DFT results

At the r²SCAN+rVV10 level, monoclinic (P21/c) Hf0.5Zr0.5O2 with Si on 3.12% of the cation sites (stress-free, one quasi-random Zr16Hf15SiO64 cell) (remark: not checked against measurements) shows a smallest pseudocubic lattice constant of 5.105 angstrom, an intermediate pseudo-cubic cell parameter of 5.169 angstrom and a longest pseudocubic axis of 5.313 angstrom.